{"compound": "tetragonal CsAuI3 perovskite", "space_group": "I4/mmm", "method": "r2SCAN+rVV10", "calculated Kane energy of the transition across the least direct gap [eV]": 3.41}
{"compound": "VBO4", "space_group": "I41/amd", "method": "r²SCAN", "calculated Kane energy of the transition across the least direct gap [eV]": 0.01}
{"compound": "MgZrBr4Cl2", "space_group": "C2", "method": "r2SCAN+rVV10", "calculated Kane energy of the transition across the least direct gap [eV]": 0.40}
{"compound": "gamma′-GaSe", "system": "gap: HSE06, wavelength: 589, thickness: 500", "method": "r²SCAN", "calculated Kane energy of the transition across the least direct gap [eV]": 2.65}
{"compound": "RbAuI3", "space_group": "C2/m", "method": "r2SCAN+rVV10", "calculated Kane energy of the transition across the least direct gap [eV]": 2.48}
{"compound": "NaSbSe2", "space_group": "R-3m", "method": "r2SCAN+rVV10", "calculated Kane energy of the transition across the least direct gap [eV]": 0.64, "calculated height of the onset of absorption above the band gap [eV]": 0.52}
{"compound": "ZnP3S3", "space_group": "P-1", "method": "r2SCAN+rVV10", "calculated Kane energy of the transition across the least direct gap [eV]": 2.75}
{"compound": "CdCl2", "space_group": "R-3m", "method": "r2SCAN+rVV10", "calculated Kane energy of the transition across the least direct gap [eV]": 2.83}